Computed values

r2SCAN run on Ba2AcIrO6 (C2/m), Mössbauer signal from 193Ir nuclei finished: isomer shift against Ir metal (Ir) = -0.02 mm/s
r2SCAN run on Sr2IrC (I-42d), Mössbauer signal from 193Ir nuclei finished: isomer shift against Ir metal (Ir) = 2.02 mm/s
r2SCAN run on Zr3Ir2Sn3 (P-62m), Mössbauer signal from 193Ir nuclei finished: isomer shift against Ir metal (Ir) = 0.78 mm/s
r2SCAN run on NiRhIrPd (P4mm), 193Ir Mössbauer spectrum finished: isomer shift against Ir metal (Ir) = 0.65 mm/s
r2SCAN run on Ni5Ir2Ga (Fmmm), Mössbauer signal from 193Ir nuclei finished: isomer shift against Ir metal (Ir) = 0.64 mm/s
r2SCAN run on MgRuIrSi (F-43m), 193Ir Mössbauer spectrum finished: isomer shift against Ir metal (Ir) = -0.49 mm/s, quadrupole splitting (Ir) = 0.00 mm/s
r2SCAN run on Sc3Ir2Au (P4/mmm), 193Ir Mössbauer spectrum finished: isomer shift against Ir metal (Ir) = 1.28 mm/s
r2SCAN run on Y5Ir4Si10 (P4/mbm), Mössbauer signal from 193Ir nuclei finished: isomer shift against Ir metal (Ir) = 0.49 mm/s
r2SCAN run on Nb3Mn8Ir (P3m1), Mössbauer signal from 193Ir nuclei finished: isomer shift against Ir metal (Ir) = 0.23 mm/s
r2SCAN run on Sr4AlIrO8 (P2_1/c), Mössbauer signal from 193Ir nuclei finished: isomer shift against Ir metal (Ir) = -0.14 mm/s
r2SCAN run on YHfTiIr2 (I-4m2), 193Ir Mössbauer spectrum finished: isomer shift against Ir metal (Ir) = 2.68 mm/s
r2SCAN+rVV10 run on KAg2IrCl6 (R-3), Mössbauer signal from 193Ir nuclei finished: isomer shift against Ir metal (Ir) = -1.94 mm/s
r2SCAN run on Y3IrPt2In3 (P-62m), Mössbauer signal from 193Ir nuclei finished: isomer shift against Ir metal (Ir) = 0.41 mm/s
r2SCAN+rVV10 run on IrV2S6 (P-1), 193Ir Mössbauer spectrum finished: isomer shift against Ir metal (Ir) = -0.44 mm/s
r2SCAN run on LaIrAs (I41md), 193Ir Mössbauer spectrum finished: isomer shift against Ir metal (Ir) = 0.31 mm/s
r2SCAN run on Ce2Ir3Be (R-3m), 193Ir Mössbauer spectrum finished: isomer shift against Ir metal (Ir) = 1.10 mm/s
r2SCAN run on Ca2IrCuN (P4/mmm), 193Ir Mössbauer spectrum finished: isomer shift against Ir metal (Ir) = 1.48 mm/s
r2SCAN run on La3IrIn3Si2 (P-62m), 193Ir Mössbauer spectrum finished: isomer shift against Ir metal (Ir) = 0.13 mm/s
r2SCAN+rVV10 run on K3IrBr6 (P21/c), 193Ir Mössbauer spectrum finished: isomer shift against Ir metal (Ir) = -2.07 mm/s
r2SCAN run on Zr3Ir2CuZnGa2 (Amm2), 193Ir Mössbauer spectrum finished: isomer shift against Ir metal (Ir) = 1.56 mm/s
r2SCAN run on La3IrIn3Ge2 (P-62m), Mössbauer signal from 193Ir nuclei finished: isomer shift against Ir metal (Ir) = 0.15 mm/s
r2SCAN run on La8Rh3IrAu4 (R-3m), Mössbauer signal from 193Ir nuclei finished: isomer shift against Ir metal (Ir) = 3.70 mm/s
r2SCAN run on LaAlIrO6 (P-31c), Mössbauer signal from 193Ir nuclei finished: isomer shift against Ir metal (Ir) = 0.88 mm/s
r2SCAN run on K2IrOs3O12 (C2), 193Ir Mössbauer spectrum finished: isomer shift against Ir metal (Ir) = -0.78 mm/s